1. Hf1 N1 Ti1 [Pmn2<sub>1</sub>], Ti<sub>Hf</sub><sup>×</sup> center, 24-atom supercell, elemental reference states: GGA-PBE formation energy -0.07 eV
2. tetragonal zirconium oxysulfide, V<sub>O</sub><sup>×</sup> center, 24-atom supercell, elemental reference states: GGA-PBEsol (remark: doubtful: it includes the strain energy of another functional's geometry) formation energy 4.78 eV
3. CsCl-type TiZn, V<sub>Ti</sub><sup>×</sup> center, 32-atom supercell, Zn-rich conditions: r²SCAN formation energy 1.57 eV
4. ordered GaTe<sub>0.5</sub>Se<sub>0.5</sub> [P6<sub>3</sub>mc], Se<sub>Te</sub><sup>×</sup> center, 32-atom supercell, elemental reference states: rev-vdW-DF2 formation energy -0.55 eV
5. Bi1 Cl2 Cu1 S1 [Cmcm], V<sub>S</sub><sup>×</sup> center, 30-atom supercell, elemental reference states: r2SCAN+rVV10 (remark: doubtful: it includes the strain energy of another functional's geometry) formation energy 2.88 eV
6. N3 Nb2 Ta1 [P-6m2], N<sub>i</sub><sup>×</sup> center, 24-atom supercell, elemental reference states: GGA-PBE (remark: doubtful: it includes the strain energy of another functional's geometry) formation energy 5.41 eV
7. S3 Sb1 Tl3 [R3m], V<sub>Tl</sub><sup>×</sup> center, 28-atom supercell, elemental reference states: PET-MAD-S 1.6 (machine-learned potential) formation energy 1.32 eV
8. ordered Ge<sub>0.5</sub>Sn<sub>2.5</sub>N<sub>4</sub> [F-43m], Ge<sub>Sn</sub><sup>×</sup> center (4-fold site), 28-atom supercell, elemental reference states: SevenNet-0 (machine-learned potential) formation energy 0.00 eV
9. Pb4 Se4 Sn1 Te1 [Cm], Te<sub>i</sub><sup>×</sup> center, 30-atom supercell, elemental reference states: GGA-PBEsol formation energy 2.27 eV
10. Cr2 P3 W1 [P-6m2], V<sub>P</sub><sup>×</sup> center (next to 6 Cr), 24-atom supercell, elemental reference states: GGA-PBEsol formation energy 3.16 eV
11. Ag1 Mg2 Pt1 [P4/mmm], V<sub>Pt</sub><sup>×</sup> center, 32-atom supercell, elemental reference states: GGA-PBEsol formation energy 1.75 eV
12. rock-salt lead(II) telluride [Fm-3m], Li<sub>i</sub><sup>×</sup> center, 32-atom supercell, Te-rich conditions: GGA-PBEsol (remark: doubtful) formation energy -0.60 eV
13. Bi2 Ge1 Se4 [R3m], Ge<sub>i</sub><sup>×</sup> center, 28-atom supercell, elemental reference states: LDA (remark: doubtful: it includes the strain energy of another functional's geometry) formation energy 0.68 eV
14. Pb2 S3 Se3 Sn4 [Pm], Se<sub>Pb</sub><sup>×</sup> center (next to 5 S and 1 Se), 24-atom supercell, elemental reference states: GGA-PBEsol formation energy 2.06 eV
15. ordered ZnS<sub>0.5</sub>Se<sub>0.5</sub> [P-4m2], V<sub>Se</sub><sup>×</sup> center, +3% biaxial (001) strain, 32-atom supercell, elemental reference states: optB86b-vdW (remark: doubtful: it includes the strain energy of another functional's geometry) formation energy 3.64 eV
16. aluminium phosphide [I-4m2], H<sub>i</sub><sup>×</sup> center, in-plane strain: -2% biaxial, plane: (001), cell size: 32 atoms, μ_Al at the Al-rich limit: PBE+D3(BJ) (remark: doubtful: it includes the strain energy of another functional's geometry) formation energy 2.06 eV
17. antimony tritelluride [Pnma], V<sub>Te</sub><sup>×</sup> center (site 2 of 3), 40-atom supercell, Sb-rich conditions: SevenNet-l3i5 (machine-learned potential) (remark: doubtful: it includes the strain energy of another functional's geometry) formation energy 0.55 eV
18. Ga2PAs [P3m1], neutral As vacancy, 36-atom cell, from the pure elements: GGA-PBE (remark: doubtful: it includes the strain energy of another functional's geometry) formation energy 2.17 eV
19. SnPtSSe3 [P3m1], neutral S vacancy, 24-atom cell, from the pure elements: PBE+D3(BJ) formation energy 1.73 eV
20. Br4 Cd1 Pb1 [P2/m], Cd<sub>Pb</sub><sup>×</sup> center, 24-atom supercell, elemental reference states: MACE-MPA-0 (machine-learned potential) (remark: doubtful: it includes the strain energy of another functional's geometry) formation energy 0.00 eV
21. Hf3 S4 Se2, Se<sub>S</sub><sup>×</sup> center (site 2 of 4) in a sheet, 27-atom supercell, elemental reference states: MS2 (remark: doubtful: it includes the strain energy of another functional's geometry) formation energy 0.45 eV
22. ordered Si<sub>2.5</sub>Ge<sub>0.5</sub>N<sub>4</sub> [Pm], V<sub>Si</sub><sup>×</sup> center (site 1 of 5), 28-atom supercell, elemental reference states: GGA-PBEsol formation energy 11.77 eV
23. PdAu [R-3m], neutral Au vacancy, 32-atom cell, Pd-rich: GGA-PBE (remark: doubtful: it includes the strain energy of another functional's geometry) formation energy 0.88 eV
24. Ge5 Si9 [R3m], V<sub>Si</sub><sup>×</sup> center (site 5 of 9), 42-atom supercell, Si-rich conditions: GGA-PBEsol (remark: doubtful) formation energy 2.58 eV
25. In2Si2O7 [C2/m], neutral Si-on-In antisite, 33-atom cell, from the pure elements: SCAN (remark: doubtful: it includes the strain energy of another functional's geometry) formation energy 0.84 eV
26. La1 N4 Sc3 [Cmmm], V<sub>La</sub><sup>×</sup> center, 32-atom supercell, elemental reference states: RPBE (remark: doubtful: it includes the strain energy of another functional's geometry) formation energy 5.79 eV
27. ordered Mg<sub>0.5</sub>Zn<sub>0.5</sub>O [P3m1], V<sub>Zn</sub><sup>×</sup> center, 36-atom supercell, elemental reference states: PET-OMat-S (machine-learned potential) formation energy 5.59 eV
28. In2 Mn2 O7 [Fd-3m], Mn<sub>In</sub><sup>×</sup> center, 44-atom supercell, elemental reference states: GGA-PBEsol (remark: doubtful) formation energy 0.76 eV
29. MnB2 [P6/mmm], neutral B vacancy, 24-atom cell, B-rich: r²SCAN (remark: doubtful: it includes the strain energy of another functional's geometry) formation energy 0.79 eV
30. iron [I4/mmm], H<sub>i</sub><sup>×</sup> center, 32-atom supercell, elemental reference states: MACE-MPA-0 (machine-learned potential) (remark: doubtful) formation energy 0.14 eV
31. As2 Li2 Mg3 Se1 [P4/mmm], V<sub>As</sub><sup>×</sup> center, 32-atom supercell, elemental reference states: GGA-PBEsol formation energy 1.50 eV
32. ordered Cd<sub>0.5</sub>Hg<sub>0.5</sub>Te [P3m1], V<sub>Te</sub><sup>×</sup> center (next to 1 Cd and 3 Hg), 36-atom supercell, elemental reference states: GGA-PBEsol formation energy 2.13 eV